First-principles data

rev-vdW-DF2 run on decomposition of surface-bound WO(C2H5)Cl3 to surface-bound WO(C2H4)Cl3 and hydrogen adatom on W(110) (remark: this method puts whole depositions too far uphill) finished: ΔE of reaction with adsorbates at infinite separation = -0.84 eV
r²SCAN run on amorphous In-Zn oxide (In:Zn = 2:1), O atom (bonded to 4 In at 2.17 to 2.36 Å), defect-free, quenched sample 8 (remark: such values missed their lab check; a learned potential made the glass) finished: C_Q (e²qQ/h) of ¹⁷O = 1.82 MHz, asymmetry parameter of the nuclear quadrupole interaction = 0.41